Within PBEsol, a V(In)× center (next to 2 N) in In₆NPSb₄ [Pmm2] (relative to the pure elements, supercell of 24 atoms) is found to have a formation energy of 2.04 eV.
Within HSE06, a V(Mg)× center (site 2 of 2) in MgZnO₂ [C222] (relative to the pure elements, supercell of 24 atoms) is found to have a formation energy of 8.71 eV.
A Taᵢ× center in HfTaSSe₃ [P3m1] (relative to the pure elements, supercell of 24 atoms) was studied in r2SCAN (remark: doubtful: it includes the strain energy of another functional's geometry), where its formation energy equals 0.47 eV.
A Cuᵢ× center in CuMn₅S₈ [F4̄3m] (relative to the pure elements, supercell of 28 atoms) was studied in r2SCAN (remark: doubtful: it includes the strain energy of another functional's geometry), where its formation energy equals 1.53 eV.
Within LDA, a Sᵢ× center in demicheleite-(I) (bismuth sulfoiodide) (relative to the pure elements, supercell of 24 atoms) is found to have a formation energy of 1.21 eV.
Within TM, a V(Si)× center in a sheet of Hf₂SiAsTe₂ (relative to the pure elements, supercell of 54 atoms) (remark: doubtful: it includes the strain energy of another functional's geometry) is found to have a formation energy of 1.32 eV.
A V(Ge)× center (next to 2 Co and 2 Ru) in La₂Co₃RuGe₄ [P4̄m2] (relative to the pure elements, supercell of 30 atoms) was studied in PBEsol, where its formation energy equals 2.98 eV.
A Sc(Zn)× center in ScHfZn₂ [P4/mmm] (relative to the pure elements, supercell of 32 atoms) was studied in PET-OMat-S (machine-learned potential), where its formation energy equals 1.63 eV.
Within r2SCAN, a neutral Ga vacancy in Ga2Te3 [Cm] (35-atom cell, Te-rich) is found to have a formation energy of 0.73 eV.
Within OFR2, a neutral O vacancy (next to 1 Nb) in Sr2NbO4 [I4/mmm] (35-atom cell, from the pure elements) (remark: doubtful: it includes the strain energy of another functional's geometry) is found to have a formation energy of 5.72 eV.
Within PET-OMAD-S (machine-learned potential), a Hfᵢ× center in α-hafnium (relative to the pure elements, supercell of 36 atoms) is found to have a formation energy of 4.26 eV.
Within mBEEF, a V(La)× center (site 1 of 4) in La₇Ir₂Te₂ [Imm2] (relative to the pure elements, supercell of 33 atoms) (remark: doubtful: it includes the strain energy of another functional's geometry) is found to have a formation energy of 1.34 eV.
Within vdW-DF3-opt1, a Hf(Al)× center (site 1 of 2) in Hf₂Zr₂Al₃ [Cmmm] (relative to the pure elements, supercell of 28 atoms) (remark: doubtful: it includes the strain energy of another functional's geometry) is found to have a formation energy of 1.98 eV.
A Li(Na)× center in K₂NaLiTe₂ [P4̄m2] (relative to the pure elements, supercell of 48 atoms) was studied in HSE06 (remark: doubtful: it includes the strain energy of another functional's geometry), where its formation energy equals -0.36 eV.
A Xeᵢ× center in RbCdGeAs₂ [P1̄] (relative to the pure elements, supercell of 40 atoms) was studied in AM05 (remark: doubtful: it includes the strain energy of another functional's geometry), where its formation energy equals 2.66 eV.
Within HSE06, a V(Ba)× center in BaPt₂Al₂ [P4/nmm] (relative to the pure elements, supercell of 30 atoms) (remark: doubtful: it includes the strain energy of another functional's geometry) is found to have a formation energy of 2.98 eV.
A V(S)× center (site 3 of 4) in Mg₂Pb₅S₇ [C2/m] (relative to the pure elements, supercell of 42 atoms) was studied in r2SCAN, where its formation energy equals 2.21 eV.
Within PBEsol, a Hᵢ× center in Zr₆VSb₂ [P31m] (relative to the pure elements, supercell of 27 atoms) is found to have a formation energy of -0.80 eV.
A V(Ni)× center in Ni₄CuIn [F4̄3m] (relative to the pure elements, supercell of 24 atoms) was studied in SevenNet-0 (machine-learned potential), where its formation energy equals 0.66 eV.
A neutral W-on-Nb antisite in Nb2WMoSe8 [P-6m2] (36-atom cell, from the pure elements) was studied in r²SCAN+D3(BJ), where its formation energy equals 1.06 eV.
A V(La)× center (site 1 of 2) in La₆CO₅ [C2/m] (relative to the pure elements, supercell of 36 atoms) was studied in PBEsol, where its formation energy equals 2.86 eV.
A neutral Te vacancy (site 3 of 4) in BeZnTe2 [Cm] (32-atom cell, from the pure elements) was studied in MACE-MPA-0 (machine-learned potential), where its formation energy equals 3.04 eV.
A Vac(V)× center (site 1 of 3) in V₁₀Si₆C [P3̄1m] (relative to the pure elements, supercell of 34 atoms) was studied in BEEF-vdW (remark: doubtful: it includes the strain energy of another functional's geometry), where its formation energy equals 2.00 eV.
A neutral Ag vacancy in AgIn3As2Se2 [P-4m2] (32-atom cell, from the pure elements) was studied in HSE06, where its formation energy equals 1.41 eV.
Within PBEsol, a neutral O vacancy (next to 1 Cd, 2 In and 1 Mg) in MgCdIn4O8 [C2/m] (28-atom cell, from the pure elements) is found to have a formation energy of 3.28 eV.
A V(As)× center in YAsTe [P4/nmm] (relative to the pure elements, supercell of 48 atoms) was studied in HSE06 (remark: doubtful: it includes the strain energy of another functional's geometry), where its formation energy equals 1.11 eV.
A V(Te)× center (site 1 of 3) in Ti₅Te₈ [C2/m] (tellurium-rich, 26 atoms/cell) was studied in mBEEF (remark: doubtful: it includes the strain energy of another functional's geometry), where its formation energy equals 2.56 eV.
Within optB88-vdW, a neutral Te vacancy (next to 3 Zr) in Zr3TaTe8 [R-3m] (24-atom cell, from the pure elements) (remark: doubtful: it includes the strain energy of another functional's geometry) is found to have a formation energy of 3.06 eV.
Within SCAN, a Si(Ge)× center in GeSi₅ [P6₃mc] (germanium-rich, 48 atoms/cell) (remark: doubtful: it includes the strain energy of another functional's geometry) is found to have a formation energy of -0.12 eV.
Within HSE06+D3(BJ), a V(Sn)× center (site 1 of 2) in Ti₂Sn₂SSe₇ [P3m1] (relative to the pure elements, supercell of 36 atoms) (remark: doubtful: it includes the strain energy of another functional's geometry) is found to have a formation energy of 5.73 eV.
An Al(Ga)× center (site 3 of 3) in In₂Ga₃AlSb₆ [Pm] (relative to the pure elements, supercell of 24 atoms) was studied in HSE06 (remark: doubtful: it includes the strain energy of another functional's geometry), where its formation energy equals -0.08 eV.
Within r²SCAN+SOC, a Ge(Cu)× center (site 2 of 2) in La₂Cu₃Ge [Fmmm] (relative to the pure elements, supercell of 36 atoms) (remark: doubtful: it includes the strain energy of another functional's geometry) is found to have a formation energy of -1.33 eV.